DFT results

r2SCAN+U predicts that CaMn(PO₄)₂ (space group P-3) has an E_VBM − E_VBM(opposite spin) of 0.05 eV and a spin splitting between the conduction band edges of 0.71 eV. r2SCAN gives YOsB2 (space group Pnma) a bulk modulus of 215 GPa. r2SCAN+rVV10 gives Na2AgAsS4 (space group I-4) an electron band mass of 1.10 mₑ. r2SCAN+U gives CrRhSbO₆ (space group P4₂nm) a Cr magnetic moment of 2.30 μB and a Rh magnetic moment of -0.39 μB. r2SCAN gives ScNb2Mn9 (space group C2/m) an average QTAIM charge of Sc of 1.56 e, an average QTAIM charge of Nb of 0.64 e and an average QTAIM charge of Mn of -0.32 e. r2SCAN predicts that CaScZn₂ (space group P4/mmm) has a real relative permittivity (n² − k²) at 633 nm of -1.6 and an ε_2 at 633 nm of 12. HSE06 predicts that Na₃Li₂AlSi₂O₈ (space group Cmce) has a theoretical minimum vertical gap between the valence and conduction bands of 5.98 eV and a theoretical E_g (with SOC) of 5.98 eV. r2SCAN shifted to the HSE06 gap + SOC predicts that Pb2Bi2S5 (space group P-3m1) has a theoretical optical absorption onset relative to E_g of 0.07 eV, a photon energy hν at the 10 per micron onset of direct absorption of 1.42 eV, an α_direct at λ = 589 nm of 26 per μm and a limiting efficiency of a 0.5-micrometre-thick solar cell based on the direct absorption spectrum of 22.4 %.